Simulation summary

Task: estimate the LDA result for tetragonal FePt2Ga intermetallic (I4/mmm).
Answer: electronic DOS in a window of about ±0.2 eV centered on the Fermi energy 1.003 states/eV per atom, mean Fermi velocity ⟨vF⟩ 2.547 10⁵ m/s, spin polarisation in the vicinity of the Fermi level -73.33 % and maximum local spin moment 2.771 μ_B

Task: estimate the r2SCAN result for tetragonal Sr3Cu2Fe2O5S2 (I4/mmm).
Answer: a 3.913 angstrom, unit cell dimension c 26.47 angstrom, theoretical density 5.292 g/cm3, nearest-neighbor distance averaged over all atoms 2.217 angstrom, shortest Cu–X distance (X in the first shell) 2.401 angstrom and longest Cu bond length in the first coordination shell 2.401 angstrom